FeSi-type PtGa was studied in r2SCAN meta-GGA (remark: metallic, and in good metals electrons carry most of the heat), where its electronic thermal conductivity by Wiedemann Franz at 300 K equals 26 W/(m K), its bulk over shear modulus equals 3.07, its longitudinal sound speed equals 4.31 km/s, its transverse sound speed equals 2.05 km/s, its mean sound speed equals 2.31 km/s, its Debye temperature equals 280 K and its minimum lattice thermal conductivity equals 0.77 W/(m K).